- cubic yttrium sesquioxide [Ia-3], Ca at the Y position complexed with Al at the Y position, charge -1, on the Y site with 6 O at 2.25 to 2.33 Å, atom: Ca with 6 O at 2.28 to 2.57 Å, part of the defect: r2SCAN meta-GGA ground-state Bader charge of Ca 1.57 e